Computed values

Crystal  Symmetry  Case  Theory  Calculated minimum direct band gap [eV]  experiment
As2Te3  #12  two-dimensional crystal, 2 layers thick  PBE+D3  0.584  bulk As2Te3 (monoclinic, C2/m): band gap = 1.0 eV (0 K)